Simulation summary

When a neutral P vacancy (5-fold site) in PaP2 in P4/nmm (24-atom cell) is calculated with rMS-RPBEl, the density of states within about 0.4 eV of the Fermi level is 1.008 states/eV per atom. When Al substituting for Mo (site 2 of 3) in Mo3VSe3Te5 in P3m1 (1 in 9) is calculated with rVV10, the density of states within about 0.4 eV of the Fermi level is 0.419 states/eV per atom, the spin polarisation near the Fermi level is -7.04 %, the net spin moment of the cell is 2.768 μB and the largest spin moment on one atom is 0.935 μB.